{"formula": "LaV2O6(IO3)", "sg": "No. 57", "case": "F-on-O substitution, site 4d at 0.48 1.0 0.25, in equilibrium with the phases into which the crystal would decompose", "xc": "r2SCAN with HSE06 band edges", "formation energy in the +1 charge state with the Fermi level at the valence band maximum [eV]": -1.13, "formation energy in the 0 charge state with the Fermi level at the valence band maximum [eV]": 1.87, "formation energy in the -1 charge state with the Fermi level at the valence band maximum [eV]": 4.96}
{"formula": "Ta2FePtSn2", "sg": "No. 122", "case": "Sb-on-Sn substitution, in the growth that favours it most", "xc": "r2SCAN with HSE06 band edges", "remark": "further charges may be stable", "formation energy in the +1 charge state with the Fermi level at the valence band maximum [eV]": -0.40, "formation energy in the 0 charge state with the Fermi level at the valence band maximum [eV]": 1.00}
{"formula": "Cd3ZnTe4", "sg": "No. 215", "case": "Al-on-Zn substitution, in the growth that favours it most", "xc": "r2SCAN+rVV10 with HSE06 band edges", "formation energy in the +1 charge state with the Fermi level at the valence band maximum [eV]": -0.96, "formation energy in the 0 charge state with the Fermi level at the valence band maximum [eV]": 0.74}
{"formula": "YSc2In3Se6", "sg": "No. 12", "case": "Zr-on-Y substitution, in the growth that favours it most", "xc": "r2SCAN+rVV10 with HSE06 band edges", "formation energy in the +1 charge state with the Fermi level at the valence band maximum [eV]": 0.22, "formation energy in the 0 charge state with the Fermi level at the valence band maximum [eV]": 0.48, "formation energy in the -1 charge state with the Fermi level at the valence band maximum [eV]": 0.96, "formation energy in the -2 charge state with the Fermi level at the valence band maximum [eV]": 1.88}